Simulation summary

Si(100)-(2×1), with one H on each dimer atom, reaction Si-H* + Si2Cl6 → Si-Cl* + SiH(SiCl3)Cl2 (ligand's swap with surface hydrogen; SiCl3 = trichlorosilyl), 1.18 nm² cell | r2SCAN+rVV10 (remark: not checked against measurements) | transition-state energy above the adsorbed reactants: 1.53 eV | relative energy of the TS (separated reactants = 0): 1.03 eV | activation barrier for the reverse reaction, starting from the adsorbed products: 1.40 eV | overall E_a (max. rise from any state to a later state, incl. desorption): 1.53 eV
amorphous SiO2 with 4.1 OH per nm², etch step (*O)3Si(OH) + FNO(g) → (*O)3SiF + OH(NO)(g) (FNO replacing OH), at a site where one Si atom starts bonded to O at 1.59, O at 1.61, O at 1.64, O at 1.65 Å, 1.45 nm² cell | ωB97M-V//r2SCAN+rVV10 (remark: r2SCAN+rVV10 missed its lab check on barriers; a lower path may exist; one patch of a glass that a learned potential made; one site of one small amorphous model; the saddle may be that of another motion; the surface is metastable, as it has a lower form) | ΔE‡ relative to the adsorbed state: 0.68 eV | transition-state energy vs. reactants at infinite separation: 0.24 eV | reverse activation barrier relative to the adsorbed products: 0.99 eV | overall activation barrier including product desorption (maximum energy increase from any state to a subsequent one): 0.68 eV
clean Si(001)-(2×1) with one Ge substituted at the closest like top-layer site that is not bonded to the reaction site, reaction SiH2Cl2(g) → SiHCl2* + H* (dissociative adsorption) at the two atoms of one dimer (bare Si and bare Si), slab model with a 2.36 nm² lateral cell | r2SCAN+rVV10 (remark: this method missed its lab check on barriers) | transition-state energy relative to the adsorbed state: 0.25 eV | saddle-point energy relative to the separated reactants: -0.25 eV | activation energy for the back reaction: 2.12 eV | overall energy barrier (largest rise from any state to a later one): 0.25 eV
a-Si3N4 with an areal density of 4.3 per nm² for NH2 and 4.3 per nm² for NH, reaction [C11H19O2]* + MoCl5 → Cl* + [C11H19O2]MoCl4 at a full inhibitor layer of 2,2,6,6-tetramethyl-3,5-heptanedione (enol) (bound by Hthd + NH2* → C11H19O2* + NH3; 1.7 per nm²), 1.16 nm² of surface per supercell | optB88-vdW//r2SCAN+rVV10 (remark: not checked against measurements; a structure isn't fully relaxed; from a constrained structure, not a true saddle; its edge-sharing tetrahedra may be unusually reactive; its electronic state is in doubt; one patch of a glass that a learned potential made; the slab has a lower form) | ΔE‡ (from the adsorbed state): 5.29 eV
a-HfO2 with a surface OH coverage of 6.7 per nm², reaction MoCl5 → MoCl4* + Cl*, 1.19 nm² of surface per supercell | ωB97M-V//r2SCAN+rVV10 (remark: r2SCAN+rVV10 missed its lab check on barriers; includes a rearrangement of the surface; one patch of a glass that a learned potential made; other bonds change too) | ΔE‡ (from the adsorbed state): 0.38 eV
hydroxylated monoclinic ZrO2(-111), with 4.5 bridging OH per nm², reaction O-H* + MoCl5 → O-MoCl4* + HCl at a full inhibitor layer of acetylacetone (enol) (bound by Hacac + OH* → C5H7O2* + H2O; 3.0 per nm²), 1.33 nm² cell | HSE06-D3(BJ)//r2SCAN+rVV10 (remark: not checked against measurements; an unconfirmed saddle; the adsorbed precursor is ionized, so this holds only at about one per cell) | ΔE‡ (from the adsorbed state): 1.71 eV
SiCO glass without hydrogen (carbon content 9 at.%, represented by Si42C10O64), reaction Si-O + HCl → Si-Cl + H-O of one molecule with one Si-O bond, reaction at the bond whose TS lies lowest of those examined | PBE0-D3(BJ) on r2SCAN+rVV10 geometries (remark: barely checked against measurements; the glass is a bond-switching model; probably about 0.2 eV too low, to judge by coupled cluster on molecules) | transition-state energy above the molecule's lowest state beside the bond: 0.67 eV